amorphous (Al2O3)0.667(B2O3)0.238(ZrO2)0.095
functional: r2SCAN+rVV10
remark: a learned potential made the glass
harmonic heat capacity (100 K): 0.227 J/(g K)
harmonic heat capacity (150 K): 0.393 J/(g K)
harmonic heat capacity (200 K): 0.540 J/(g K)
harmonic heat capacity (250 K): 0.663 J/(g K)
harmonic heat capacity (300 K): 0.763 J/(g K)
harmonic heat capacity (400 K): 0.906 J/(g K)

amorphous Mg70Zn27Au3
functional: r2SCAN meta-GGA
remark: a learned potential made the glass
harmonic heat capacity (100 K): 0.391 J/(g K)
harmonic heat capacity (150 K): 0.491 J/(g K)
harmonic heat capacity (200 K): 0.539 J/(g K)
harmonic heat capacity (250 K): 0.565 J/(g K)
harmonic heat capacity (300 K): 0.579 J/(g K)
harmonic heat capacity (400 K): 0.595 J/(g K)

amorphous (Al2O3)0.25(MgO)0.387(SiO2)0.362
functional: r2SCAN+rVV10
remark: a learned potential made the glass
harmonic heat capacity (500 K): 1.02 J/(g K)
harmonic heat capacity (600 K): 1.08 J/(g K)

amorphous Ge46Se54
functional: r2SCAN+rVV10
remark: a learned potential made the glass
harmonic heat capacity (100 K): 0.228 J/(g K)
harmonic heat capacity (150 K): 0.273 J/(g K)
harmonic heat capacity (200 K): 0.294 J/(g K)
harmonic heat capacity (250 K): 0.305 J/(g K)
harmonic heat capacity (300 K): 0.312 J/(g K)
harmonic heat capacity (400 K): 0.319 J/(g K)

amorphous Sn75Al17In8 oxide
functional: r2SCAN+rVV10
remark: a learned potential made the glass
harmonic heat capacity (500 K): 0.476 J/(g K)
harmonic heat capacity (600 K): 0.494 J/(g K)

amorphous (SiO2)0.82(Al2O3)0.124(CaO)0.056
functional: r2SCAN+rVV10
remark: a learned potential made the glass
harmonic heat capacity (500 K): 0.971 J/(g K)
harmonic heat capacity (600 K): 1.03 J/(g K)

amorphous (SnO2)0.696(WO3)0.217(Al2O3)0.087
functional: r2SCAN+rVV10
remark: a learned potential made the glass
harmonic heat capacity (500 K): 0.450 J/(g K)
harmonic heat capacity (600 K): 0.467 J/(g K)

amorphous (Al2O3)0.252(Ta2O5)0.211(HfO2)0.374(La2O3)0.163
functional: r2SCAN+rVV10
remark: a learned potential made the glass
harmonic heat capacity (100 K): 0.142 J/(g K)
harmonic heat capacity (150 K): 0.211 J/(g K)
harmonic heat capacity (200 K): 0.266 J/(g K)
harmonic heat capacity (250 K): 0.309 J/(g K)
harmonic heat capacity (300 K): 0.341 J/(g K)
harmonic heat capacity (400 K): 0.383 J/(g K)

amorphous Fe68Si16B16
functional: r2SCAN meta-GGA
remark: a learned potential made the glass
harmonic heat capacity (500 K): 0.531 J/(g K)
harmonic heat capacity (600 K): 0.540 J/(g K)

amorphous Co59Zr20Fe15B6
functional: r2SCAN meta-GGA
remark: a learned potential made the glass
harmonic heat capacity (100 K): 0.227 J/(g K)
harmonic heat capacity (150 K): 0.299 J/(g K)
harmonic heat capacity (200 K): 0.335 J/(g K)
harmonic heat capacity (250 K): 0.356 J/(g K)
harmonic heat capacity (300 K): 0.369 J/(g K)
harmonic heat capacity (400 K): 0.382 J/(g K)

amorphous Sn51Ga49 oxide
functional: r2SCAN+rVV10
remark: a learned potential made the glass
harmonic heat capacity (100 K): 0.170 J/(g K)
harmonic heat capacity (150 K): 0.258 J/(g K)
harmonic heat capacity (200 K): 0.326 J/(g K)
harmonic heat capacity (250 K): 0.379 J/(g K)
harmonic heat capacity (300 K): 0.417 J/(g K)
harmonic heat capacity (400 K): 0.468 J/(g K)

amorphous Si11C69N13O7 (mass density 3.003 g cm⁻³)
functional: r2SCAN+rVV10
remark: a learned potential made the glass; the glass is under strong stress; the alloy has partly unmixed
harmonic heat capacity (500 K): 1.12 J/(g K)
harmonic heat capacity (600 K): 1.26 J/(g K)

amorphous (SiO2)0.73(BaO)0.17(GeO2)0.1
functional: r2SCAN+rVV10
remark: a learned potential made the glass
harmonic heat capacity (500 K): 0.711 J/(g K)
harmonic heat capacity (600 K): 0.752 J/(g K)

amorphous Ge32Sb27Se41
functional: r2SCAN+rVV10
remark: a learned potential made the glass
harmonic heat capacity (100 K): 0.205 J/(g K)
harmonic heat capacity (150 K): 0.240 J/(g K)
harmonic heat capacity (200 K): 0.257 J/(g K)
harmonic heat capacity (250 K): 0.265 J/(g K)
harmonic heat capacity (300 K): 0.270 J/(g K)
harmonic heat capacity (400 K): 0.275 J/(g K)

amorphous Si0.72Ca0.17Al0.11O0.562N0.809
functional: r2SCAN+rVV10
remark: a learned potential made the glass
harmonic heat capacity (500 K): 0.936 J/(g K)
harmonic heat capacity (600 K): 0.996 J/(g K)

amorphous (CaO)0.529(B2O3)0.257(Al2O3)0.213
functional: r2SCAN+rVV10
remark: a learned potential made the glass
harmonic heat capacity (100 K): 0.310 J/(g K)
harmonic heat capacity (150 K): 0.473 J/(g K)
harmonic heat capacity (200 K): 0.602 J/(g K)
harmonic heat capacity (250 K): 0.705 J/(g K)
harmonic heat capacity (300 K): 0.789 J/(g K)
harmonic heat capacity (400 K): 0.912 J/(g K)

amorphous Fe76Ta13W11
functional: r2SCAN meta-GGA
remark: a learned potential made the glass
harmonic heat capacity (100 K): 0.169 J/(g K)
harmonic heat capacity (150 K): 0.221 J/(g K)
harmonic heat capacity (200 K): 0.248 J/(g K)
harmonic heat capacity (250 K): 0.262 J/(g K)
harmonic heat capacity (300 K): 0.270 J/(g K)
harmonic heat capacity (400 K): 0.279 J/(g K)

amorphous (ZnO)0.6(GeO2)0.2(WO3)0.2
functional: r2SCAN+rVV10
remark: a learned potential made the glass
harmonic heat capacity (500 K): 0.495 J/(g K)
harmonic heat capacity (600 K): 0.512 J/(g K)

amorphous (Ta2O5)0.431(Bi2O3)0.293(TiO2)0.276
functional: r2SCAN+rVV10
remark: a learned potential made the glass
harmonic heat capacity (100 K): 0.134 J/(g K)
harmonic heat capacity (150 K): 0.191 J/(g K)
harmonic heat capacity (200 K): 0.234 J/(g K)
harmonic heat capacity (250 K): 0.266 J/(g K)
harmonic heat capacity (300 K): 0.290 J/(g K)
harmonic heat capacity (400 K): 0.321 J/(g K)

amorphous B0.63Ca0.37O0.892N0.282
functional: r2SCAN+rVV10
remark: a learned potential made the glass
harmonic heat capacity (100 K): 0.327 J/(g K)
harmonic heat capacity (150 K): 0.489 J/(g K)
harmonic heat capacity (200 K): 0.617 J/(g K)
harmonic heat capacity (250 K): 0.722 J/(g K)
harmonic heat capacity (300 K): 0.810 J/(g K)
harmonic heat capacity (400 K): 0.948 J/(g K)

amorphous Si0.66Al0.34O1.544N0.191
functional: r2SCAN+rVV10
remark: a learned potential made the glass
harmonic heat capacity (100 K): 0.245 J/(g K)
harmonic heat capacity (150 K): 0.403 J/(g K)
harmonic heat capacity (200 K): 0.538 J/(g K)
harmonic heat capacity (250 K): 0.652 J/(g K)
harmonic heat capacity (300 K): 0.746 J/(g K)
harmonic heat capacity (400 K): 0.888 J/(g K)

amorphous (HfO2)0.61(TiO2)0.39
functional: r2SCAN+rVV10
remark: a learned potential made the glass
harmonic heat capacity (100 K): 0.136 J/(g K)
harmonic heat capacity (150 K): 0.211 J/(g K)
harmonic heat capacity (200 K): 0.270 J/(g K)
harmonic heat capacity (250 K): 0.315 J/(g K)
harmonic heat capacity (300 K): 0.348 J/(g K)
harmonic heat capacity (400 K): 0.391 J/(g K)

amorphous Co72Fe18B10
functional: r2SCAN meta-GGA
remark: a learned potential made the glass
harmonic heat capacity (100 K): 0.233 J/(g K)
harmonic heat capacity (150 K): 0.321 J/(g K)
harmonic heat capacity (200 K): 0.369 J/(g K)
harmonic heat capacity (250 K): 0.398 J/(g K)
harmonic heat capacity (300 K): 0.416 J/(g K)
harmonic heat capacity (400 K): 0.435 J/(g K)

amorphous (SiO2)0.824(B2O3)0.088(Y2O3)0.088
functional: r2SCAN+rVV10
remark: a learned potential made the glass
harmonic heat capacity (100 K): 0.254 J/(g K)
harmonic heat capacity (150 K): 0.388 J/(g K)
harmonic heat capacity (200 K): 0.499 J/(g K)
harmonic heat capacity (250 K): 0.592 J/(g K)
harmonic heat capacity (300 K): 0.670 J/(g K)
harmonic heat capacity (400 K): 0.789 J/(g K)

a-In₁₅.₄Sn₁₃.₇W₅.₁O₆₅.₈
functional: r2SCAN+rVV10
remark: a learned potential made the glass
harmonic heat capacity (500 K): 0.413 J/(g K)
harmonic heat capacity (600 K): 0.427 J/(g K)

amorphous 22.8PbO-5.8Bi2O3-13Al2O3-58.5SiO2 (mol%)
functional: r2SCAN+rVV10
remark: a learned potential made the glass
harmonic heat capacity (100 K): 0.182 J/(g K)
harmonic heat capacity (150 K): 0.259 J/(g K)
harmonic heat capacity (200 K): 0.323 J/(g K)
harmonic heat capacity (250 K): 0.374 J/(g K)
harmonic heat capacity (300 K): 0.417 J/(g K)
harmonic heat capacity (400 K): 0.478 J/(g K)

amorphous Hf45Mg39Zr16 oxynitride with 7% N
functional: r2SCAN+rVV10
remark: a learned potential made the glass
harmonic heat capacity (500 K): 0.442 J/(g K)
harmonic heat capacity (600 K): 0.456 J/(g K)

amorphous (SiO2)0.561(Al2O3)0.259(B2O3)0.18
functional: r2SCAN+rVV10
remark: a learned potential made the glass; the cells have voids
harmonic heat capacity (100 K): 0.276 J/(g K)
harmonic heat capacity (150 K): 0.436 J/(g K)
harmonic heat capacity (200 K): 0.573 J/(g K)
harmonic heat capacity (250 K): 0.689 J/(g K)
harmonic heat capacity (300 K): 0.787 J/(g K)
harmonic heat capacity (400 K): 0.935 J/(g K)

amorphous Sb16Te34Se50
functional: r2SCAN+rVV10
remark: a learned potential made the glass
harmonic heat capacity (100 K): 0.194 J/(g K)
harmonic heat capacity (150 K): 0.218 J/(g K)
harmonic heat capacity (200 K): 0.228 J/(g K)
harmonic heat capacity (250 K): 0.234 J/(g K)
harmonic heat capacity (300 K): 0.236 J/(g K)
harmonic heat capacity (400 K): 0.240 J/(g K)

amorphous Fe62B26Ti12
functional: r2SCAN meta-GGA
remark: a learned potential made the glass
harmonic heat capacity (100 K): 0.234 J/(g K)
harmonic heat capacity (150 K): 0.341 J/(g K)
harmonic heat capacity (200 K): 0.410 J/(g K)
harmonic heat capacity (250 K): 0.454 J/(g K)
harmonic heat capacity (300 K): 0.484 J/(g K)
harmonic heat capacity (400 K): 0.519 J/(g K)

amorphous Si50B25Na25 oxide
functional: r2SCAN+rVV10
remark: a learned potential made the glass; the cells have voids
harmonic heat capacity (100 K): 0.336 J/(g K)
harmonic heat capacity (150 K): 0.492 J/(g K)
harmonic heat capacity (200 K): 0.620 J/(g K)
harmonic heat capacity (250 K): 0.726 J/(g K)
harmonic heat capacity (300 K): 0.816 J/(g K)
harmonic heat capacity (400 K): 0.956 J/(g K)

amorphous (Ta2O5)0.76(Nb2O5)0.24
functional: r2SCAN+rVV10
remark: a learned potential made the glass
harmonic heat capacity (500 K): 0.384 J/(g K)
harmonic heat capacity (600 K): 0.398 J/(g K)